Calculated properties

Calculations on V_Br^× in Fr2PoCl4Br2 in I4/mmm, no. 139 (pure-element reservoirs, 36-atom supercell) with HSE06 (remark: doubtful: it includes the strain energy of another functional's geometry) yield a formation energy E_f of 1.75 eV. Calculations on O_i^× in Cr3W in Fm-3m, no. 225 (supercell size: 32 atoms, chemical potential limit: W-rich) with PBEsol yield a formation energy E_f of -0.74 eV. Calculations on O_i^× in Bi2AgPd9 in P4/mmm, no. 123 (pure-element reservoirs, 24-atom supercell) with PBEsol yield a formation energy E_f of 1.01 eV. Calculations on Sb_Hf^× (15-fold site) in PtHf10Sb5 in C2, no. 5 (pure-element reservoirs, 32-atom supercell) with HSE06 (remark: doubtful: it includes the strain energy of another functional's geometry) yield a formation energy E_f of 1.74 eV. Calculations on V_Se^× (site 2 of 3) in La8P3Se5 in R-3m, no. 166 (pure-element reservoirs, 32-atom supercell) with r2SCAN yield a formation energy E_f of 5.17 eV. With PET-OMat-S+D3(BJ) (machine-learned potential), we obtain for Mg_i^× in SnCd2MgO4 in Amm2, no. 38 (pure-element reservoirs, 32-atom supercell) (remark: doubtful: a label or description may not fit the structure that was computed) a formation energy E_f of -0.85 eV. Calculations on V_Mo^× in ZnPd6Mo in P4/mmm, no. 123 (pure-element reservoirs, 32-atom supercell) with r2SCAN yield a formation energy E_f of 1.07 eV. Calculations on a neutral N vacancy in BaCuN in P42/mmc (24-atom cell, from the pure elements) with N12 yield a formation energy E_f of 1.15 eV. With BEEF-vdW, we obtain for V_Ni^× (next to 8 Ni and 4 Ta) in InNi6Ta in P4/mmm, no. 123 (pure-element reservoirs, 32-atom supercell) (remark: doubtful: it includes the strain energy of another functional's geometry) a formation energy E_f of 1.94 eV. With r²SCAN+SOC, we obtain for V_Ge^× (site 2 of 6) in SnSi6CGe6 in P1, no. 1 (pure-element reservoirs, 28-atom supercell) (remark: doubtful: it includes the strain energy of another functional's geometry) a formation energy E_f of 2.91 eV. Calculations on a neutral Ag vacancy in Ba2Mg3Ag in R-3m (24-atom cell, from the pure elements) with PET-OMAD-S (machine-learned potential) yield a formation energy E_f of 0.75 eV. Calculations on Br_Bi^× in Bi2PrO4Br in P4/mmm, no. 123 (pure-element reservoirs, 32-atom supercell) with PBEsol yield a formation energy E_f of 1.84 eV. With rev-vdW-DF2, we obtain for V_Ta^× in WTaSe3Te in P-6m2, no. 187 (pure-element reservoirs, 36-atom supercell) a formation energy E_f of 2.56 eV. With HSE06, we obtain for V_Al^× (next to 8 Al, 2 Sc and 2 Ti) in Al6TiSc in P4/mmm, no. 123 (pure-element reservoirs, 32-atom supercell) (remark: doubtful: it includes the strain energy of another functional's geometry) a formation energy E_f of 1.25 eV. Calculations on V_Zr^× (site 2 of 2) in Zr2Hf3N5 in Cm, no. 8 (pure-element reservoirs, 30-atom supercell) with PBEsol yield a formation energy E_f of 3.41 eV. Calculations on V_Y^× in PtIr3Y2Si4 in P-4m2, no. 115 (pure-element reservoirs, 30-atom supercell) with r²SCAN+D3(BJ) yield a formation energy E_f of 4.94 eV.